First-principles data

Q: What does r2SCAN+rVV10 give for the reaction SiH4(g) + H* → SiH3* + H2(g) (exchange with a surface group; the molecule's H atom bonds to the surface group's H atom, and the rest of the molecule stays on the surface) at a surface N atom on H-precovered InN(000-1) (H on three top atoms in four, 1.30 nm² cell) (remark: not checked against measurements)?
A: The activation energy from the adsorbed state is 0.79 eV, the ETS − E(separated reactants) is 0.13 eV, the barrier for the back reaction of the adsorbed products is 0.65 eV and the max(Ej − Ei) over all states i and later states j of the reaction path, including the desorbed state is 0.79 eV.

Q: What does DFT-r2SCAN give for interstitial Ga near the interface of amorphous Al2O3 on amorphous InGa3Zn2O8 (1.3 Å into the amorphous InGa3Zn2O8 from interface 1, bonded to 4 O at charge +3, bonded to 1 Ga + 3 O at charge +1) (remark: one site in one model; shallow levels aren't counted; includes a wider rearrangement of the stack; the defect moves or rebonds away from this site)?
A: The charge state stable throughout the band gap of amorphous InGa3Zn2O8 is 3 e.

Q: What does DFT-r2SCAN give for a Zn atom (bonded to 4 O; 3.14 Å from the defect) at an O vacancy holding two H (charge +2; as one H on metal and a hydroxyl; the missing O was bonded to 1 In and 2 Zn; nearest metals Zn at 1.9 Å, Zn at 2.0 Å, In at 2.2 Å, Zn at 2.7 Å and Zn at 3.1 Å) in amorphous In-Ga-Zn-O (In:Ga:Zn = 5:1:6) (remark: not checked against measurements; a learned potential made the glass; without the cell's charged background, about 0.2 eV higher per unit of positive charge; with the core hole its sign may differ)?
A: The initial-state Zn 1s core-level shift (CLS) from the mean Zn binding energy in the defect-free film is 0.00 eV and the defect-induced initial-state shift in the Zn 1s binding energy of the same atom is 0.04 eV.

Task: estimate the ωB97M-V//ωB97X-D3(BJ) result for WO2Cl2 + Si2Cl6 → WO2(SiCl3)Cl + SiCl4 (silylation, gas phase).
Answer: Eckart tunnelling correction κ for the highest-energy TS at 100 °C 1, Eckart tunnelling correction κ for the highest-energy TS at 200 °C 1, Eckart tunnelling correction κ for the highest-energy TS at 300 °C 1 and Eckart tunnelling correction κ for the highest-energy TS at 400 °C 1

Task: estimate the binary-encounter-Bethe (BEB) theory on G0W0 levels//ωB97X-D3(BJ) result for gaseous GeCl(NH2) (name: amidochlorogermanium) (remark: not checked against measurements).
Answer: total electron-impact ionization cross section at 12 eV 0.566 Å², total electron-impact ionization cross section at 15 eV 2.13 Å², total electron-impact ionization cross section at 20 eV 4.50 Å², total electron-impact ionization cross section at 30 eV 7.59 Å², total electron-impact ionization cross section at 50 eV 9.79 Å² and total electron-impact ionization cross section at 70 eV 10.0 Å²

Task: estimate the DD-PBE0 on HSE06 geometries result for the B_Ga-Ga_As complex in zinc-blende gallium(III) arsenide (charge -1, spin 1/2, about Cs symmetry, nucleus: Ga with 4 As at 2.46 to 2.47 Å, 6.21 Å from the atom with the most spin, mean of 2 alike).
Answer: site spin magnetisation (Voronoi-cell integration) 0.023 electrons

Task: estimate the DFT-r2SCAN result for cation-codoped polar orthorhombic HfO2 containing Ca (3.12% of cation sites) and Nb (6.25% of cation sites) (stress-free, one quasi-random Hf29Nb2CaO64 cell, uniform polarization reversal with the polar and spacer layers swapping roles) (remark: not checked against measurements).
Answer: energy of the switched state relative to the initial state, with the dopant sites unchanged -0.8 meV per formula unit and c-axis spontaneous polarization, half the polarization change on switching 52.3 μC cm⁻²

Q: What does LC-ωPBE-D3(BJ)/SMD//B3LYP-D4 give for the HCl-mediated splitting of the Hf–O bond in the HfF3-OSi(OH)3 cluster model of hafnium silicate in aqueous media (3 further explicit waters, etchant at 1 mol/L, its parts already together, a path on which the metal first binds the new group) (remark: this method missed its lab check; the metal has fewer neighbors than in many solids, so may react far more easily than its film; the metal may hold too few waters; ωB97M-V's barriers on metals are below measured ones; forms with a further bridge, which can be much lower, were left out)?
A: The Gibbs free energy barrier at 25 °C (largest rise from the reactants or any preceding minimum) is 41.8 kJ mol⁻¹ and the common logarithm of the transition-state theory (TST) rate per bond per second with 1 molar pre-associated etchant at 25 °C is 5.5.

Q: What does DD-PBE0 on HSE06 geometries give for Mg on Ga's site next to interstitial Ga in β-Ga2O3 [C2/m] (charge +1, spin 1/2, on the Ga site with 6 O at a mean 2.00 Å, about C1 symmetry, nucleus: O with 4 Ga at 1.90 to 2.11 Å, 1.91 Å from the atom with the most spin) (remark: this charge is never the stable one)?
A: The ¹⁷O isotropic hyperfine coupling constant is -78.4 MHz, the A_dip(¹⁷O) (A∥ = A_iso + 2A_dip) is -9.86 MHz, the ¹⁷O NQCC is 1.86 MHz and the site spin magnetisation (Voronoi-cell integration) is 0.066 electrons.

Q: What does DFT-r2SCAN give for Ru-site Pd in amorphous Ru46W28N26 (mean over sites) (remark: a learned potential made the glass)?
A: The Bader charge on the Pd atom is -0.24 e, the V_Bader(Pd) is 14.7 Å³, the magnetic moment on Pd is 0 μB and the NN distance around Pd is 2.15 Å.

Q: What does DFT-r2SCAN give for substitutional Si on the C site near the Al2O3/4H-SiC(0001) interface (0.5 Å into the 4H-SiC from interface 2, the C face, (000-1), of 4H-SiC against Al2O3, at a site bonded to 1 O + 3 Si) (remark: one site in one model; a metastable level in HSE06; involves a charge that breaks a bond of the interface's own; not converged with the cell's size; the same calculation in HSE06 missed its lab check)?
A: The defect level (0/-1) above EV of 4H-SiC is 1.22 eV and the defect level (-1/-2) above EV of 4H-SiC is 0.94 eV.

Task: estimate the PBEsol ΔSCF on HSE06 geometries result for a Si atom (bonded to 3 O at 1.60 to 1.72 Å and 1 N at 1.73 Å; 1.5 Å from the defect's centre; 1.0 Å into the amorphous SiO2 from the interface at the N face (000-1) of GaN) at an O vacancy (charge +2; 1.7 Å into the amorphous SiO2 from the interface at the N face (000-1) of GaN) in a stack of polar-oriented GaN with SiO2 overlayers (remark: atoms' shifts narrowly missed their lab check; one small model of the interface; atoms move off their sites; the frozen core made Si's shifts 12% too large in test molecules).
Answer: ΔBE (Si 2p, same atom, with defect minus without) 2.03 eV, Si 2p ΔBE, initial-state part (with defect minus without, same atom) 2.14 eV and final-state contribution to the Si 2p core-level shift relative to the same atom without the defect -0.11 eV

Q: What does r2SCAN+rVV10 give for the band of the symmetric C-H stretch of CH3 bonded to C (one mode per cell) at the reacting site after the step O-SiMe3* + ZnEt2 → O-ZnEt* + SiMe3Et (earlier: SiMe3(NMe2) binds at O-H and loses NMe2 as HNMe2) on hydroxylated α-Al2O3(0001) slab bearing 15.3 bridging OH per square nanometer of surface (1.4 nm² cell) (remark: such values missed their lab check in r2SCAN+rVV10; the product may have lower forms)?
A: The ν̃_harm is 2973 1/cm, the fundamental frequency in the Morse oscillator model is 2842 1/cm and the harmonic wavenumber with deuterium substituted for hydrogen is 2134 1/cm.

Q: What does PBEsol on HSE06 geometries give for the F_O-Hf_La complex in hexagonal lanthanum(III) oxide [P-3m1, trigonal] (charge -1, spin 1/2, on the O site with 6 La at a mean 2.73 Å, about C1 symmetry, nucleus: La with 6 O at 2.35 to 2.91 Å and 1 F at 2.76 Å, with the most spin) (remark: the cell is far too small for this state; the isotropic part lacks core polarization)?
A: The ¹³⁹La isotropic hyperfine coupling constant is 39.6 MHz and the lanthanum-139 axial hyperfine parameter b (with A∥ = a + 2b) is 8.33 MHz.

Q: What does r2SCAN with HSE06 band edges give for Re_Nb in zeta-niobia (remark: spin-orbit coupling matters here, and is left out; less sure for a partly filled d or f shell; the host's gap is unsure)?
A: The (2+/+) double donor level above the valence band is 2.65 eV and the (2+/+) double donor level below the conduction band is 1.41 eV.

Q: What does DFT-r2SCAN give for an In atom (bonded to 6 O; 3.89 Å from the defect) at interstitial H (charge -1; as H on metal; nearest metals In at 2.1 Å, In at 2.2 Å, In at 2.4 Å, In at 2.5 Å and In at 3.2 Å) in a-In2O3 (remark: not checked against measurements; a learned potential made the glass; usually not the lowest form at this charge; includes a lasting rearrangement of the glass; without the cell's charged background, about 0.2 eV higher per unit of positive charge; with the core hole its sign may differ)?
A: The initial-state In 1s core-level shift (CLS) from the mean In binding energy in the defect-free film is 0.14 eV and the defect-induced initial-state shift in the In 1s binding energy of the same atom is -0.01 eV.

Task: estimate the HISS result for Zr_Al near the a-ZrO2/a-Al2O3 interface (2.0 Å into the amorphous Al2O3 from interface 1, at a site bonded to 5 O) (remark: one site in one model; shallow levels aren't counted).
Answer: charge state stable throughout the band gap of amorphous ZrO2 1 e

Q: What does r2SCAN+rVV10 give for the reaction Ge-Se + H2O → Ge-OH + H-Se of one molecule with one Ge-Se bond in GeSe (amorphous) (at one 2.4 Å bond picked for a low product, with the attacked Ge bonded to 4 Se, and the leaving Se to 2 Ge at an angle of 94° to the bond, in the product) (remark: a learned potential made the glass)?
A: The net Bader charge of the germanium atom under attack is 1.36 e, the net atomic charge of the leaving Se from Bader analysis is -0.24 e, the atoms-in-molecules (AIM) net charge of the molecule's oxygen is -1.24 e and the AIM charge on the hydrogen atom being transferred is 0.01 e.

Task: estimate the DFT-PBEsol result for Sc-doped tetragonal (P42/nmc) HfO2 with Sc on 6.25% of cation sites and compensating vacancies on 1.56% of O sites (clamped to the polar phase's (001) plane at -2% biaxial strain, in its own lowest orientation, one quasi-random Hf30Sc2O63 cell) (remark: the same calculation in r2SCAN+rVV10 missed its lab check).
Answer: energy difference from the polar Pca2_1 film, E − E_film(Pca2_1) 47.0 meV per formula unit

Q: What does harmonic transition-state theory on r2SCAN+rVV10//rev-vdW-DF2 give for the reaction SiH3N(CH3)2* → N(CH3)2* + SiH3* on Si-terminated C54-TiSi2(111) precovered with 10.3 Cl per nm² (1.36 nm² cell) (remark: the same calculation in rev-vdW-DF2 missed its lab check on clean surfaces' barriers; the surface itself rearranges; the layer rearranges into a lower form than its reference; it may split as it lands; the layer has a lower arrangement that the search missed; the barrier may be too high, as the path starts above the reactants' lowest state; counts from the reactant's rearranged layer; the top may be too high, as its layer is in a higher form than the reactant's; may include a further rebuilding of the surface; DFT didn't follow the whole path; may be too fast, as any rise to the separated fragments isn't counted)?
A: The log10 of the rate constant of the forward reaction in s⁻¹ at 200 °C is -19.5, the log10 of the rate constant of the forward reaction in s⁻¹ at 300 °C is -14.3 and the log10 of the rate constant of the forward reaction in s⁻¹ at 400 °C is -10.6.

Q: What does ωB97X-D3(BJ) give for the product complex of the gas-phase protolysis Hf(N(CH3)2)3Cp + CH3OH → Hf(N(CH3)2)2(CH3O)Cp + HN(CH3)2 (singlet)?
A: The scissile Hf–N bond distance is 2.58 Å, the Mayer bond order for the hafnium–nitrogen bond that undergoes cleavage in the reaction is 0.23, the scissile H–O bond distance is 2.38 Å, the Mayer bond order for the hydrogen–oxygen bond that undergoes cleavage in the reaction is 0.00, the distance between the Hf and O atoms that become bonded in the reaction is 2.00 Å and the Mayer bond order of the Hf–O bond formed in the reaction is 0.94.

Q: What does r2SCAN+rVV10 give for polar orthorhombic (Pca21) Hf0.5Zr0.5O2 with Se on 1.56% of the anion sites (stress-free, one quasi-random Hf16Zr16O63Se cell, single domain, axis 1 the long one and 3 along the polarization as counted from fluorite) (remark: not checked against measurements)?
A: The C11 is 386 GPa, the C22 is 390 GPa, the C33 is 376 GPa, the C23 is 130 GPa, the C13 is 115 GPa and the C12 is 151 GPa.

Q: What does LC-ωPBE-D3(BJ)/SMD//B3LYP-D4 with no outer waters and a literature proton hydration energy give for the solution-phase equilibrium [Ba(C3H3O4)(H2O)8]⁺ ⇄ [Ba(C3H2O4)(H2O)8] + H⁺ (solvent: water) (ligand, in any protonation state: malonate) (remark: the same calculation in ωB97M-V/SMD missed its lab check; the method's mean absolute error on like measurements is 4.1 log units)?
A: The acidity constant pK_a at 25 °C is 9.5.

Task: estimate the DFT-HSE06 result for the Sc_Ga-N_i complex in alpha-gallium(III) nitride (charge 0, spin 1/2, about C1 symmetry, nucleus: N with 1 N at 1.34 Å, 1 Ga at 1.84 Å and 1 Sc at 2.01 Å, part of the defect and with the most spin).
Answer: Np↑ − Np↓ in the atom's PAW sphere 0.405 electrons